Simulation summary

lithium indium niobium chloride (LiInNb3Cl9) (P-1), (01-1) surface, Cl-terminated, with Cl, Cl and Li beneath / r2SCAN / tensile surface stress averaged over directions: 0.1 N/m
trirutile ZnTa2O6(100) surface, terminated by 3 O, with ZnTa2 beneath / r2SCAN / tensile surface stress averaged over directions: -1.1 N/m
Os(0001) surface (P63/mmc), Os-terminated, with Os beneath / r2SCAN / tensile surface stress averaged over directions: 5.5 N/m
lanthanum nickel silicide (LaNiSi2) (Cmcm), (001) surface, LaNiSi2-terminated, with LaNiSi2 beneath / r2SCAN / tensile surface stress averaged over directions: 2.2 N/m
CuAl2-type Ta2Ni(101) surface, Ta-terminated, with Ni beneath / r2SCAN / tensile surface stress averaged over directions: 2.9 N/m
mercury zinc telluride (HgZnTe2) (Pmc21), (010) surface, HgTe-terminated, with Zn beneath / r2SCAN+rVV10 / tensile surface stress averaged over directions: 0.3 N/m
full-Heusler Co2MnAl(110) surface, Co2MnAl-terminated, with Co2MnAl beneath / r2SCAN / tensile surface stress averaged over directions: -0.1 N/m
chromium nitride (CrN2) (P63/mmc), (10-12) surface, CrN2-terminated, with CrN2 beneath / r2SCAN / tensile surface stress averaged over directions: 2.4 N/m
rammelsbergite (NiAs2) (Pnnm), (100) surface, As-terminated, with Ni beneath / r2SCAN / tensile surface stress averaged over directions: 0.2 N/m
sodium niobium sulfide (NaNbS2) (P63/mmc), (10-14) surface, S-terminated, with S and Na2Nb2 beneath / r2SCAN / tensile surface stress averaged over directions: 0.9 N/m
ScPt2In (Fm-3m), (110) surface, ending in ScPt2In over ScPt2In / r2SCAN / tensile surface stress averaged over directions: 2.8 N/m
D022 NbAl3(112) surface, NbAl3-terminated, with NbAl3 beneath / r2SCAN / tensile surface stress averaged over directions: 2.2 N/m